Computed values

formula & space group & system & functional & remark & result & measured \\
\hline
GaMnInCl6 & P312, no. 149 & spins alternating (0001) planes & vdW-DF-C09 & doubtful: it includes the strain energy of another functional's geometry & energy referenced to the solution from a ferromagnetic initial guess -1.79 meV per Mn atom & - \\
C2Br3N & Cmc2_1, no. 36 & at 3 GPa & rVV10 & - & atomic volume 19.7 Å^3/atom & - \\
AlZnHf2 & P4/mmm, no. 123 & - & PBEsol & - & lowest Γ-point phonon frequency excluding acoustic modes (imaginary reported as negative) 91.41 cm⁻¹ & - \\
Al4As3Sb & I212121 & - & HSE06 & - & computed band-gap energy 1.92 eV & - \\
Ti2LaBaS5 & P4/mmm, no. 123 & - & r2SCAN & - & ΔH_f -1.99 eV per atom & - \\
Hf4N3 & R-3m, no. 166 & -1.5% biaxial strain in the (0001) plane & r2SCAN & - & unit-cell parameter a 3.155 Å; c 31.30 Å; volumetric mass density 13.95 g/cm³; ⟨d_NN⟩ 2.232 Å; shortest center-to-vertex distance in the N coordination polyhedron 2.209 Å; longest N bond length in the first coordination shell 2.268 Å & unstrained Hf4N3 (rhombohedral, R-3m): a = 3.214, c = 31.16 Å \\
MgPb2Se3 & Immm, no. 71 & +3% biaxial strain in the (001) plane, other dimensions held & HSE06 & - & ⟨d_NN⟩ 2.911 Å; shortest center-to-vertex distance in the Se coordination polyhedron 2.816 Å; longest Se bond length in the first coordination shell 3.210 Å & - \\
TiTaSi4 & P2/c, no. 13 & +0.75% biaxial strain in the (100) plane & HSE06 & - & computed band-gap energy 0.00 eV & - \\
Ru2Co4Ni & R3m & - & MACE-MPA-0 (machine-learned potential) & - & arithmetic mean of the Voigt and Reuss shear moduli 122.4 GPa; VRH-averaged elastic modulus E 310.5 GPa; stiffness matrix element C11 423.2 GPa; stiffness matrix element C12 158.1 GPa; stiffness matrix element C13 113.2 GPa; stiffness matrix element C33 397.9 GPa & - \\
Co4Sc5Sb & P4/mmm, no. 123 & spins alternating (110) planes & PBEsol & - & net magnetic moment μ 0.03 μB/atom & - \\
Al7Pt5 & Amm2, no. 38 & - & MACE-MPA-0 (machine-learned potential) & - & ΔH_f -0.74 eV per atom & - \\
UPTe & P4/nmm, no. 129 & - & HSE06 & doubtful: it relaxed to a cell whose proportions differ from the given one's by over 8% & computed band-gap energy 0.00 eV & - \\